{"formula": "cubic scandium sesquioxide", "sg": "No. 206", "case": "Si_O, Δμ_i = 0 for all elements, relative to the elemental phases", "xc": "DFT-HSE06", "remark": "an unsure finite-size correction; not checked against measurements", "formation energy in the +6 charge state with the Fermi level at the valence band maximum [eV]": -10.63}